Relaxed structures from a DFT study of interstitial H in Ga3AlAs4 (P-43m)

They can include metastable forms and reference structures, such as a clean host or a free molecule. Learned potentials proposed many of the starting structures, and made any amorphous part.

A periodic cell (Al6As24Ga18H, charge +1), relaxed in r2SCAN:
49
Lattice="-5.6712 -5.6712 5.6712 -5.6712 5.6712 5.6712 -5.6712 0 -11.3425" pbc="T T T"
As -7.33 1.213 -6.916
Ga -8.482 -2.839 -5.724
Al -5.612 -0.044 -5.654
Ga -8.596 2.88 -5.621
As -9.879 -4.295 -4.313
As -7.087 -1.428 -4.274
As -9.961 1.406 -4.248
Ga -11.031 -2.542 -3.151
Ga -8.459 0.038 -2.863
Ga -2.845 -0.024 -2.867
Ga -11.358 2.847 -2.853
H -12.29 -3.541 -2.262
As -9.914 4.248 -1.453
As -9.866 -1.377 -1.413
As -4.26 -1.423 -1.443
As -12.751 1.416 -1.449
As -7.065 1.434 -1.44
Ga -8.471 -2.86 -0.021
Al -11.352 0.011 -0.023
Al -5.67 -0.006 -0.029
Al -0.034 0 -0.033
Ga -8.502 2.828 -0.028
As -9.913 -4.246 1.394
As -12.749 -1.421 1.391
As -7.083 -1.421 1.39
As -9.919 1.41 1.385
As -4.267 1.419 1.394
As -7.092 4.255 1.38
Ga -5.698 -2.87 2.8
Ga -11.327 -2.832 2.813
Ga -2.942 -0.096 2.777
Ga -14.143 -0.009 2.834
Ga -8.505 -0.011 2.802
Ga -11.328 2.825 2.808
Ga -5.686 2.845 2.8
As -7.107 -4.274 4.216
As -4.31 -1.467 4.244
As -9.915 -1.42 4.23
As -12.736 1.412 4.228
As -7.101 1.432 4.205
Ga -8.513 -2.869 5.628
Al -11.332 -0.011 5.647
Al -5.689 0.034 5.611
Ga -8.515 2.828 5.639
As -7.124 -1.375 7.019
As -9.926 1.411 7.063
As -7.1 4.247 7.063
Ga -8.52 0.015 8.502
As -9.944 -1.411 9.9

A periodic cell (Al6As24Ga18H, charge -1), relaxed in r2SCAN with forces of up to 0.22 eV/Å left:
49
Lattice="-5.6712 -5.6712 5.6712 -5.6712 5.6712 5.6712 -5.6712 0 -11.3425" pbc="T T T"
As -7.09 1.385 -7.125
Ga -8.458 -2.91 -5.675
Al -5.698 -0.025 -5.674
Ga -8.516 2.767 -5.696
As -9.945 -4.258 -4.256
As -9.936 1.377 -4.27
As -4.246 1.388 -4.284
As -7.122 -1.415 -4.249
Ga -2.844 -0.032 -2.861
Ga -11.341 2.832 -2.89
Ga -11.318 -2.809 -2.804
Ga -8.573 -0.052 -2.788
Ga -5.669 2.768 -2.848
As -12.795 1.424 -1.557
As -7.123 -4.258 -1.431
As -4.277 -1.429 -1.441
As -7.094 1.382 -1.422
As -9.949 4.232 -1.426
As -10.069 -1.317 -1.301
Ga -8.566 -2.808 -0.055
Al -5.675 -0.02 -0.006
Ga -8.494 2.829 -0.027
Al -11.662 0.29 0.285
H -12.624 1.263 1.225
As -12.802 -1.539 1.438
As -7.089 -1.449 1.396
As -9.833 1.429 1.436
As -4.257 1.401 1.4
As -7.074 4.247 1.39
Ga -5.659 -2.842 2.814
Ga -14.17 -0.024 2.792
Ga -8.474 -0.026 2.828
Ga -2.846 -0.034 2.812
Ga -11.368 2.78 2.775
Ga -5.664 2.831 2.818
As -7.093 -4.269 4.213
As -9.938 -1.432 4.227
As -4.251 -1.441 4.249
As -7.076 1.407 4.242
As -4.249 4.245 4.247
Ga -8.515 -2.86 5.639
Al -11.36 0.007 5.637
Ga -8.515 2.837 5.633
Al -5.678 -5.66 5.651
Al -5.676 -0.025 5.651
As -9.932 1.407 7.044
As -7.091 4.252 7.041
As -7.091 -1.455 7.055
Ga -8.524 -0.035 8.437

A periodic cell (Al6As24Ga18H, atomic moments summing to 0.5 μB), relaxed in r2SCAN:
49
Lattice="-5.6712 -5.6712 5.6712 -5.6712 5.6712 5.6712 -5.6712 0 -11.3425" pbc="T T T"
As -7.098 1.4 -7.109
Ga -8.514 -2.855 -5.688
Al -5.696 -0.008 -5.673
Ga -8.534 2.798 -5.697
As -9.939 -4.259 -4.262
As -7.109 -1.428 -4.26
As -9.942 1.394 -4.262
As -4.261 1.398 -4.267
Ga -11.346 2.841 -2.867
Ga -11.347 -2.834 -2.834
Ga -8.537 -0.027 -2.83
Ga -2.848 -0.017 -2.844
Ga -5.674 2.798 -2.835
As -12.789 1.421 -1.483
As -7.113 -4.258 -1.432
As -9.987 -1.387 -1.383
As -4.276 -1.419 -1.424
As -7.106 1.394 -1.424
As -9.948 4.249 -1.422
Ga -8.539 -2.836 -0.021
Al -5.688 -0.008 -0.002
Al -0.017 0.005 -0.011
Ga -8.507 2.838 -0.023
Al -11.435 0.062 0.064
H -12.51 1.137 1.101
As -12.788 -1.483 1.419
As -7.1 -1.437 1.401
As -1.433 -1.42 1.393
As -9.894 1.42 1.421
As -4.268 1.407 1.407
As -7.095 4.251 1.406
Ga -5.679 -2.841 2.826
Ga -14.187 -0.016 2.813
Ga -8.502 -0.026 2.833
Ga -2.851 -0.015 2.821
Ga -11.353 2.819 2.819
Ga -5.682 2.828 2.823
As -7.103 -4.26 4.236
As -9.945 -1.424 4.243
As -4.269 -1.421 4.247
As -7.098 1.41 4.245
As -4.273 4.248 4.249
Ga -8.525 -2.849 5.654
Al -11.364 0.001 5.654
Al -5.691 -0.01 5.66
Ga -8.523 2.831 5.651
As -7.1 -1.437 7.07
As -9.943 1.413 7.069
Ga -8.535 -0.029 8.471

A periodic cell (Al6As24Ga18H, charge +1), relaxed in r2SCAN with forces of up to 0.43 eV/Å left:
49
Lattice="-5.6712 -5.6712 5.6712 -5.6712 5.6712 5.6712 -5.6712 0 -11.3425" pbc="T T T"
As -7.08 1.401 -7.094
Al -11.327 0.016 -5.681
Al -5.657 0.005 -5.673
Ga -8.471 2.819 -5.679
Ga -8.548 -2.78 -5.619
As -9.927 -4.259 -4.257
As -9.901 1.413 -4.258
As -7.07 -1.4 -4.242
Ga -2.842 -0.018 -2.863
Ga -11.245 2.916 -2.884
Ga -11.336 -2.853 -2.814
Ga -8.484 0.01 -2.824
H -13.287 0.648 -2.103
As -7.084 -4.237 -1.442
As -9.911 -1.415 -1.428
As -4.241 -1.415 -1.416
As -7.068 1.419 -1.42
As -9.876 4.286 -1.409
As -12.527 1.619 -1.223
Ga -8.497 -2.839 -0.009
Al -5.663 -0.006 -0.005
Ga -8.479 2.829 -0.008
Al -11.24 -0.03 0.082
As -9.915 -4.251 1.407
As -12.752 -1.415 1.411
As -7.082 -1.421 1.408
As -4.252 1.407 1.412
As -7.078 4.253 1.404
As -9.869 1.433 1.456
Ga -11.334 -2.842 2.824
Ga -5.692 -2.833 2.843
Ga -14.154 0.015 2.824
Ga -8.488 -0.024 2.847
Ga -2.832 0.001 2.827
Ga -11.322 2.844 2.838
Ga -5.704 2.797 2.814
As -7.095 -4.276 4.221
As -9.925 -1.426 4.247
As -4.254 -1.416 4.242
As -7.088 1.399 4.256
As -4.3 4.199 4.281
Ga -8.518 -2.883 5.627
Al -11.369 -0.003 5.627
Ga -8.481 2.835 5.649
Al -5.688 -5.652 5.663
As -7.055 -1.478 7.03
As -9.964 1.443 7.04
As -7.083 4.255 7.082
Ga -8.807 -0.31 8.202

A periodic cell (Al6As24Ga18H, charge +1), relaxed in r2SCAN with forces of up to 0.64 eV/Å left:
49
Lattice="-5.6712 -5.6712 5.6712 -5.6712 5.6712 5.6712 -5.6712 0 -11.3425" pbc="T T T"
As -9.889 -1.385 -7.095
As -7.07 1.441 -7.119
Ga -8.483 -2.805 -5.693
Al -5.65 0.012 -5.722
Ga -8.482 2.893 -5.739
As -9.888 -4.242 -4.289
As -7.058 -1.39 -4.282
As -9.918 1.502 -4.34
As -4.268 1.395 -4.229
Ga -8.457 0.133 -2.975
Ga -11.367 -2.863 -2.929
Ga -5.63 -2.782 -2.851
Ga -11.329 2.871 -2.871
Ga -2.797 -0.012 -2.83
As -10.075 -1.179 -1.661
As -12.751 1.459 -1.455
As -4.218 -1.407 -1.415
As -7.075 1.441 -1.438
As -9.905 4.265 -1.443
H -9.035 -1.955 -0.898
Al -5.64 0.02 -0.037
Al -11.372 0.088 0.023
Ga -8.489 2.86 -0.019
Ga -8.198 -3.114 0.277
As -12.736 -1.401 1.393
As -1.398 -1.384 1.393
As -9.898 1.447 1.408
As -4.242 1.438 1.393
As -7.065 4.271 1.39
As -7.016 -1.377 1.454
Ga -11.327 -2.797 2.836
Ga -14.174 0 2.809
Ga -8.5 0.022 2.835
Ga -2.822 0.022 2.803
Ga -5.654 2.855 2.81
Ga -5.6 -2.832 2.858
As -7.057 -4.239 4.234
As -9.887 -1.414 4.238
As -12.685 1.386 4.203
As -7.069 1.44 4.226
Ga -8.482 -2.837 5.647
Al -5.654 0.028 5.635
Al -11.283 -0.011 5.662
Ga -8.47 2.847 5.662
As -7.081 -1.389 7.04
As -9.894 1.439 7.066
Ga -8.489 0.022 8.475
As -9.907 -1.383 9.877
Al -11.315 0.012 11.314

A periodic cell (Al6As24Ga18H, atomic moments summing to 0.5 μB), relaxed in r2SCAN:
49
Lattice="-5.6712 -5.6712 5.6712 -5.6712 5.6712 5.6712 -5.6712 0 -11.3425" pbc="T T T"
As -7.125 1.394 -7.083
Ga -8.572 -2.848 -5.65
Al -5.717 -0.027 -5.671
Ga -8.543 2.808 -5.663
As -7.124 -1.449 -4.252
As -9.97 1.38 -4.257
As -4.293 1.382 -4.251
As -9.973 -4.294 -4.249
Ga -11.365 2.84 -2.865
Ga -11.374 -2.856 -2.824
Ga -8.539 -0.029 -2.837
Ga -2.874 -0.036 -2.838
Ga -5.692 2.784 -2.801
As -9.926 -1.46 -1.416
As -4.297 -1.451 -1.424
As -7.131 1.378 -1.403
As -12.807 1.451 -1.435
As -9.965 4.228 -1.405
H -12.692 -0.932 -1.073
Al -11.442 -0.098 -0.055
Ga -8.529 -2.877 0.011
Al -5.711 -0.04 0.002
Ga -8.563 2.788 0.01
As -7.126 -1.445 1.425
As -1.468 -1.437 1.403
As -10.008 1.352 1.383
As -4.299 1.382 1.419
As -7.134 4.214 1.415
As -12.803 -1.473 1.476
Ga -5.711 -2.868 2.835
Ga -14.221 -0.021 2.85
Ga -8.566 -0.026 2.821
Ga -2.876 -0.027 2.842
Ga -11.377 2.791 2.826
Ga -5.713 2.804 2.837
As -7.142 1.388 4.246
As -7.13 -4.284 4.253
As -9.953 -1.447 4.267
As -4.305 -1.439 4.256
As -12.791 1.383 4.258
As -4.293 4.221 4.255
Ga -8.54 -2.873 5.683
Al -11.385 -0.038 5.675
Al -5.727 -0.024 5.669
Ga -8.561 2.801 5.669
Al -5.71 5.64 5.659
As -7.123 -1.446 7.096
As -9.972 1.381 7.089
Ga -8.54 -0.027 8.516

A periodic cell (Al6As24Ga18H, atomic moments summing to 0.5 μB), relaxed in r2SCAN:
49
Lattice="-5.6712 -5.6712 5.6712 -5.6712 5.6712 5.6712 -5.6712 0 -11.3425" pbc="T T T"
As -9.921 -1.415 -7.087
As -7.108 1.422 -7.106
Ga -8.51 -2.843 -5.672
Al -5.698 0.004 -5.685
Ga -8.526 2.829 -5.679
As -9.938 -4.26 -4.265
As -7.094 -1.415 -4.26
As -9.94 1.409 -4.26
As -4.279 1.417 -4.266
Ga -2.822 0.026 -2.868
Ga -11.345 -2.834 -2.84
Ga -5.675 -2.828 -2.832
Ga -8.506 0.004 -2.837
Ga -11.346 2.834 -2.841
As -7.099 -4.251 -1.425
As -9.926 -1.414 -1.421
As -4.187 -1.436 -1.432
As -12.767 1.417 -1.427
As -7.112 1.461 -1.43
As -9.943 4.266 -1.421
H -6.544 -1.237 -1.252
Al -5.753 -0.073 -0.071
Ga -8.514 -2.827 0.01
Al -11.352 -0.002 -0.016
Ga -8.537 2.847 0
As -12.775 -1.412 1.398
As -1.422 -1.413 1.421
As -9.941 1.408 1.408
As -4.302 1.376 1.37
As -7.094 4.249 1.406
As -7.11 -1.43 1.46
Ga -11.353 -2.817 2.82
Ga -14.187 0 2.827
Ga -8.528 0.006 2.844
Ga -2.861 0.009 2.814
Ga -5.672 2.82 2.813
Ga -5.667 -2.839 2.852
As -7.084 1.409 4.246
As -4.266 4.245 4.24
As -7.096 -4.254 4.258
As -9.938 -1.418 4.256
Ga -8.532 -2.851 5.674
Al -11.358 0.002 5.659
Al -5.681 -0.011 5.668
Ga -8.483 2.804 5.696
Al -5.681 5.661 5.66
As -7.102 -1.427 7.081
As -9.941 1.408 7.089
Ga -8.514 -0.007 8.501

A periodic cell (Al6As24Ga18H, charge -1), relaxed in r2SCAN with forces of up to 0.21 eV/Å left:
49
Lattice="-5.6712 -5.6712 5.6712 -5.6712 5.6712 5.6712 -5.6712 0 -11.3425" pbc="T T T"
As -7.134 1.455 -7.148
Ga -8.513 -2.8 -5.712
Al -5.711 0.048 -5.721
Ga -8.544 2.851 -5.698
As -9.939 -4.225 -4.301
As -7.075 -1.399 -4.311
As -9.9 1.401 -4.252
Ga -11.367 -2.806 -2.879
Ga -5.652 -2.796 -2.873
Ga -2.835 0.042 -2.871
Ga -11.328 2.857 -2.893
Ga -8.387 -0.034 -2.745
As -7.092 -4.213 -1.457
As -4.184 -1.424 -1.476
As -12.765 1.461 -1.465
As -7.111 1.617 -1.475
As -9.955 4.315 -1.455
As -9.955 -1.402 -1.442
H -7.02 -1.121 -1.353
Al -6 -0.242 -0.352
Al -11.35 0.044 -0.054
Ga -8.51 -2.796 -0.023
Ga -8.539 2.93 -0.018
As -4.389 1.327 1.258
As -9.955 -4.233 1.383
As -12.778 -1.361 1.351
As -1.42 -1.383 1.394
As -9.915 1.435 1.368
As -7.088 4.306 1.393
As -7.124 -1.427 1.462
Ga -2.9 0.063 2.746
Ga -5.65 2.818 2.745
Ga -5.674 -2.81 2.84
Ga -11.332 -2.738 2.767
Ga -14.182 0.039 2.801
Ga -8.502 0.039 2.823
As -7.104 -4.221 4.238
As -9.926 -1.364 4.226
As -4.255 -1.375 4.226
As -7.072 1.451 4.228
Al -5.688 -5.656 5.626
Al -11.358 0.039 5.631
Ga -8.576 -2.851 5.667
Al -5.673 0.034 5.654
Ga -8.484 2.855 5.652
As -7.12 -1.401 7.043
As -9.937 1.453 7.062
Ga -8.515 0.025 8.474
As -9.944 -1.404 9.872

A periodic cell (Al6As24Ga18H, charge -1), relaxed in r2SCAN with forces of up to 0.25 eV/Å left:
49
Lattice="-5.6712 -5.6712 5.6712 -5.6712 5.6712 5.6712 -5.6712 0 -11.3425" pbc="T T T"
As -9.917 -1.333 -7.091
As -7.052 1.446 -7.093
Ga -8.46 -2.699 -5.678
Al -11.322 0.073 -5.652
Ga -8.474 2.877 -5.69
Al -5.631 0.071 -5.632
Al -11.089 5.549 -5.418
H -9.98 4.674 -4.293
As -9.927 -3.994 -4.25
As -12.759 -1.328 -4.243
As -7.053 -1.329 -4.223
As -9.918 1.496 -4.234
Ga -5.709 -2.815 -2.771
Ga -11.358 -2.701 -2.781
Ga -8.509 0.065 -2.824
Ga -2.786 0.075 -2.782
Ga -11.378 2.869 -2.786
As -4.253 -1.363 -1.412
As -9.901 -1.336 -1.368
As -12.787 1.439 -1.38
As -7.071 1.467 -1.392
As -9.955 4.269 -1.359
Ga -8.44 -2.814 -0.018
Al -5.651 0.042 0.027
Al -11.321 0.071 0.038
Ga -8.486 2.888 0.028
As -9.873 -4.189 1.448
As -12.693 -1.412 1.397
As -7.065 -1.383 1.445
As -4.232 1.483 1.409
As -7.076 4.324 1.425
As -1.453 -1.405 1.452
As -9.916 1.49 1.454
Ga -14.486 -0.188 2.52
Ga -8.502 0.037 2.842
Ga -2.831 0.061 2.824
Ga -5.67 2.883 2.817
Ga -11.303 -2.791 2.867
Ga -5.684 -2.821 2.9
As -12.847 1.375 4.174
As -9.898 -1.368 4.288
As -7.082 1.473 4.257
As -6.977 -4.307 4.369
Al -11.37 0.088 5.642
Ga -8.437 -2.811 5.657
Ga -8.524 2.882 5.673
As -9.95 1.479 7.087
Ga -8.534 0.06 8.495
As -9.894 -1.402 9.883

A periodic cell (Al6As24Ga18H, charge +1), relaxed in r2SCAN with forces of up to 0.51 eV/Å left:
49
Lattice="-5.6712 -5.6712 5.6712 -5.6712 5.6712 5.6712 -5.6712 0 -11.3425" pbc="T T T"
As -7.101 1.421 -7.116
Ga -8.818 -3.14 -6.003
Al -5.611 0.072 -5.734
Ga -8.518 2.838 -5.697
H -7.825 -2.07 -4.873
As -9.931 1.421 -4.276
As -9.985 -4.305 -4.245
As -6.897 -1.207 -4.055
Ga -11.373 -2.81 -2.862
Ga -2.834 0.003 -2.854
Ga -11.344 2.858 -2.872
Ga -8.551 0.087 -2.764
As -12.74 1.367 -1.494
As -7.106 -4.259 -1.433
As -9.944 -1.415 -1.435
As -4.228 -1.404 -1.403
As -7.082 1.462 -1.396
As -9.924 4.251 -1.436
Ga -8.509 -2.82 -0.028
Al -11.353 -0.007 0.002
Al -5.673 0.007 -0.01
Ga -8.51 2.858 0.012
As -9.908 -4.224 1.409
As -12.764 -1.43 1.392
As -7.11 -1.401 1.379
As -9.932 1.422 1.399
As -4.262 1.42 1.402
As -7.093 4.265 1.41
Ga -11.343 -2.821 2.822
Ga -5.728 -2.846 2.767
Ga -14.161 -0.023 2.81
Ga -8.515 0.001 2.818
Ga -2.828 0.002 2.79
Ga -5.681 2.835 2.813
Ga -11.28 2.797 2.898
As -7.102 -4.251 4.232
As -9.93 -1.409 4.234
As -4.313 -1.394 4.174
As -7.088 1.413 4.229
As -4.269 4.248 4.236
Ga -8.53 -2.848 5.638
Al -5.718 5.639 5.639
Al -11.354 -0.006 5.652
Al -5.691 0.002 5.664
Ga -8.51 2.809 5.653
As -7.105 -1.434 7.04
As -9.94 1.411 7.066
As -7.111 4.234 7.065
Ga -8.532 -0.047 8.448

A periodic cell (Al6As24Ga18H, charge +1), relaxed in r2SCAN with forces of up to 0.15 eV/Å left:
49
Lattice="-5.6712 -5.6712 5.6712 -5.6712 5.6712 5.6712 -5.6712 0 -11.3425" pbc="T T T"
Ga -8.487 -0.026 -8.508
As -9.903 -1.435 -7.08
As -7.077 1.387 -7.089
As -9.946 4.184 -7.05
Al -11.314 -0.001 -5.669
Al -5.659 -0.027 -5.679
Al -11.339 5.664 -5.662
Ga -8.512 -2.854 -5.644
Ga -8.481 2.78 -5.641
As -9.905 -4.295 -4.254
As -12.692 -1.503 -4.284
As -7.075 -1.437 -4.262
As -12.747 4.23 -4.257
As -9.9 1.377 -4.235
Ga -2.827 -0.001 -2.884
Ga -11.311 2.812 -2.857
Ga -11.293 -2.898 -2.817
Ga -8.479 -0.036 -2.823
Ga -5.649 2.798 -2.846
Ga -13.868 -0.329 -2.54
As -4.253 -1.395 -1.475
As -9.909 -1.438 -1.417
As -12.708 1.421 -1.372
As -7.07 1.396 -1.424
As -9.917 4.227 -1.422
Ga -8.494 -2.857 -0.016
Al -11.295 -0.029 0.033
Al -5.659 -0.017 -0.013
Ga -8.491 2.808 -0.018
As -9.912 -4.267 1.389
As -12.737 -1.448 1.416
As -7.077 -1.434 1.401
As -9.89 1.4 1.421
As -4.239 1.377 1.415
As -7.077 4.233 1.402
Ga -14.171 -0.048 2.82
Ga -8.486 -0.023 2.828
Ga -11.327 2.813 2.808
Ga -5.661 2.797 2.799
Ga -5.705 -2.81 2.891
As -7.087 -4.288 4.248
As -9.899 -1.448 4.238
As -12.777 1.408 4.203
As -7.068 1.397 4.244
Al -11.405 -0.061 5.569
Ga -8.46 2.909 5.564
Ga -8.518 -2.882 5.667
As -10.107 1.604 6.845
H -9.121 0.666 7.583

A periodic cell (Al6As24Ga18H, atomic moments summing to 0.5 μB), relaxed in r2SCAN:
49
Lattice="-5.6712 -5.6712 5.6712 -5.6712 5.6712 5.6712 -5.6712 0 -11.3425" pbc="T T T"
As -7.125 1.492 -7.091
H -6.963 -1.106 -6.633
Ga -8.529 -2.807 -5.652
Al -5.775 -0.05 -5.725
Ga -8.552 2.871 -5.647
As -4.328 1.395 -4.28
As -9.959 -4.238 -4.247
As -7.128 -1.417 -4.173
As -9.962 1.433 -4.244
Ga -11.359 -2.793 -2.845
Ga -5.673 -2.837 -2.788
Ga -8.549 0.04 -2.801
Ga -2.883 0.029 -2.837
Ga -5.691 2.842 -2.837
Ga -11.361 2.865 -2.811
As -7.12 -4.238 -1.392
As -9.955 -1.397 -1.397
As -4.27 -1.393 -1.39
As -12.785 1.441 -1.401
As -7.105 1.438 -1.4
As -9.91 4.264 -1.409
Ga -8.553 -2.832 0.024
Al -11.376 0.022 0.012
Al -5.706 0.011 0.018
Al -0.046 0.023 0.012
Ga -8.517 2.851 0.024
As -12.783 -1.397 1.431
As -7.123 -1.408 1.431
As -1.441 -1.394 1.441
As -9.951 1.433 1.43
As -4.29 1.433 1.428
As -7.114 4.278 1.441
Ga -14.197 0.028 2.84
Ga -8.532 0.017 2.847
Ga -5.697 2.855 2.85
Ga -5.695 -2.819 2.858
Ga -2.858 0.029 2.857
As -7.131 -4.232 4.262
As -9.958 -1.399 4.258
As -4.279 -1.394 4.272
As -7.117 1.439 4.267
As -4.293 4.285 4.271
Ga -8.546 -2.816 5.681
Al -11.372 0.011 5.685
Al -5.703 0.021 5.678
Ga -8.527 2.853 5.697
As -7.125 -1.389 7.091
As -9.956 1.432 7.101
Ga -8.534 0.021 8.525

A periodic cell (Al6As24Ga18H, atomic moments summing to 0.5 μB), relaxed in r2SCAN:
49
Lattice="-5.6712 -5.6712 5.6712 -5.6712 5.6712 5.6712 -5.6712 0 -11.3425" pbc="T T T"
As -9.891 -1.434 -7.091
As -7.078 1.398 -7.11
Ga -8.478 -2.86 -5.674
Al -11.324 -0.028 -5.682
Al -5.669 -0.02 -5.688
Ga -8.498 2.808 -5.689
Al -11.322 5.641 -5.685
As -9.908 -4.279 -4.271
As -7.064 -1.435 -4.258
As -9.91 1.39 -4.266
As -4.247 1.385 -4.268
As -12.739 4.235 -4.265
Ga -2.811 -0.021 -2.855
Ga -11.321 2.815 -2.854
Ga -11.32 -2.859 -2.849
Ga -14.15 -0.03 -2.85
Ga -8.475 -0.012 -2.835
As -7.072 1.46 -1.453
As -9.904 -1.437 -1.429
As -4.202 -1.448 -1.435
As -12.738 1.4 -1.435
As -9.916 4.243 -1.431
H -7.028 -1.099 -0.839
Al -5.715 -0.075 -0.083
Ga -8.49 -2.867 -0.007
Al -11.323 -0.019 -0.026
Ga -8.502 2.832 -0.006
As -12.75 -1.425 1.386
As -9.911 1.393 1.398
As -4.275 1.361 1.371
As -7.064 4.234 1.402
As -7.068 -1.474 1.461
Ga -11.314 -2.823 2.795
Ga -14.16 -0.02 2.823
Ga -8.496 -0.007 2.833
Ga -2.829 -0.014 2.805
Ga -11.314 2.823 2.832
Ga -5.645 2.806 2.809
Ga -5.618 -2.89 2.861
As -9.904 -1.435 4.244
As -12.74 1.4 4.239
As -7.056 1.394 4.241
As -4.237 4.229 4.232
As -7.075 -4.286 4.251
Ga -8.504 -2.873 5.665
Al -11.329 -0.019 5.653
Ga -8.474 2.806 5.663
As -7.071 -1.451 7.071
As -9.9 1.385 7.075

A periodic cell (Al6As24Ga18H, charge -1), relaxed in r2SCAN with forces of up to 0.22 eV/Å left:
49
Lattice="-5.6712 -5.6712 5.6712 -5.6712 5.6712 5.6712 -5.6712 0 -11.3425" pbc="T T T"
As -7.141 1.418 -7.101
Ga -8.587 -2.781 -5.667
Al -5.736 -0.002 -5.687
Ga -8.563 2.834 -5.667
As -9.972 -4.271 -4.28
As -7.138 -1.405 -4.254
As -10.009 1.401 -4.261
As -4.314 1.414 -4.259
Ga -11.389 2.894 -2.876
Ga -11.378 -2.831 -2.846
Ga -8.551 0.006 -2.847
Ga -2.893 -0.014 -2.847
Ga -5.721 2.823 -2.811
Ga -14.126 -0.062 -2.732
As -9.904 -1.459 -1.456
As -12.836 1.572 -1.451
As -7.126 -4.262 -1.421
As -4.324 -1.442 -1.449
As -7.147 1.411 -1.411
As -9.978 4.267 -1.422
H -12.731 -1.178 -1.321
Al -11.724 -0.287 -0.33
Ga -8.536 -2.852 -0.001
Al -5.737 -0.025 -0.019
Al -0.057 0.006 -0.033
Ga -8.626 2.778 0.014
As -10.114 1.291 1.278
As -7.142 -1.423 1.419
As -1.484 -1.397 1.371
As -4.314 1.403 1.398
As -7.171 4.228 1.395
As -12.849 -1.467 1.486
Ga -5.707 -2.853 2.807
Ga -14.23 0 2.842
Ga -8.626 0.026 2.766
Ga -2.886 -0.002 2.83
Ga -11.373 2.777 2.771
Ga -5.745 2.824 2.815
As -7.146 -4.25 4.23
As -4.334 -1.395 4.243
As -7.187 1.416 4.216
As -9.973 -1.416 4.25
As -4.332 4.227 4.251
Al -5.763 0.011 5.644
Ga -8.562 -2.84 5.657
Al -11.398 -0.009 5.673
Ga -8.596 2.815 5.664
As -7.13 -1.431 7.058
As -9.957 1.365 7.107

A periodic cell (Al6As24Ga18H, charge -1), relaxed in r2SCAN with forces of up to 0.17 eV/Å left:
49
Lattice="-5.6712 -5.6712 5.6712 -5.6712 5.6712 5.6712 -5.6712 0 -11.3425" pbc="T T T"
As -7.071 -1.397 -9.921
Ga -8.445 0.028 -8.449
As -9.921 -1.411 -7.087
As -6.955 1.305 -6.966
Ga -8.526 -2.838 -5.673
Ga -8.432 2.802 -5.695
Al -11.322 -0.008 -5.65
Al -5.383 -0.204 -5.393
As -9.945 -4.247 -4.258
H -4.289 -1.06 -4.299
As -9.902 1.432 -4.267
As -7.133 -1.452 -4.225
As -12.735 -1.436 -4.233
Ga -3.081 -0.175 -3.086
Ga -11.332 2.839 -2.858
Ga -11.352 -2.873 -2.776
Ga -5.695 -2.843 -2.814
Ga -14.16 -0.003 -2.836
Ga -8.501 0.013 -2.845
As -9.881 4.221 -1.471
As -15.558 -1.419 -1.397
As -9.914 -1.385 -1.423
As -4.278 -1.449 -1.373
As -12.745 1.429 -1.415
As -7.04 1.399 -1.429
Ga -8.453 -2.751 -0.015
Al -11.32 0.019 0.013
Al -5.622 0.024 0.031
Ga -8.473 2.823 -0.029
As -9.911 -4.045 1.419
As -12.752 -1.386 1.419
As -7.045 -1.378 1.435
As -9.91 1.441 1.425
As -4.196 1.433 1.449
As -7.039 4.218 1.397
Ga -14.188 0.011 2.817
Ga -8.496 0.02 2.839
Ga -5.696 -2.857 2.883
Ga -11.342 -2.75 2.88
Ga -5.634 2.838 2.857
As -7.153 -4.339 4.175
As -9.891 -1.381 4.296
As -12.772 1.396 4.279
As -7.067 1.424 4.275
Al -5.684 -5.644 5.64
Ga -8.443 -2.865 5.648
Al -11.324 0.017 5.7
Ga -8.487 2.845 5.695
As -9.914 1.436 7.114

A periodic cell (Al6As24Ga18H, charge +1), relaxed in r2SCAN with forces of up to 0.52 eV/Å left:
49
Lattice="-5.6712 -5.6712 5.6712 -5.6712 5.6712 5.6712 -5.6712 0 -11.3425" pbc="T T T"
As -7.12 1.394 -7.072
Ga -8.538 2.801 -5.668
Ga -8.632 -2.74 -5.607
Al -5.701 -0.004 -5.648
As -9.952 -4.268 -4.231
As -7.112 -1.418 -4.226
As -9.95 1.407 -4.228
As -4.282 1.403 -4.231
Ga -11.328 2.926 -2.902
Ga -11.389 -2.869 -2.819
Ga -5.714 -2.849 -2.801
Ga -8.515 0.015 -2.808
Ga -2.867 -0.014 -2.813
Ga -5.686 2.8 -2.787
As -12.968 1.645 -1.571
As -9.913 -1.471 -1.431
As -4.29 -1.428 -1.401
As -7.108 1.399 -1.376
As -9.949 4.259 -1.393
H -11.998 1.091 -0.536
Ga -8.508 -2.875 0.033
Al -5.691 -0.017 0.03
Al -0.031 0.016 -0.002
Ga -8.521 2.831 0.007
Al -11.119 -0.273 0.263
As -7.113 -1.427 1.437
As -1.463 -1.384 1.395
As -4.286 1.415 1.437
As -7.121 4.245 1.442
As -12.815 -1.471 1.469
As -9.905 1.425 1.483
Ga -2.877 -0.001 2.847
Ga -5.709 2.82 2.85
Ga -5.712 -2.845 2.854
Ga -14.194 0.007 2.87
Ga -8.5 -0.027 2.895
As -7.121 -4.258 4.262
As -9.95 -1.428 4.284
As -4.334 -1.378 4.264
As -12.768 1.393 4.285
As -7.12 1.422 4.288
As -4.295 4.229 4.288
Ga -8.539 -2.856 5.686
Al -11.361 -0.02 5.708
Al -5.724 0.017 5.705
Ga -8.548 2.829 5.684
As -7.11 -1.441 7.104
As -9.948 1.411 7.121
Ga -8.569 -0.087 8.503
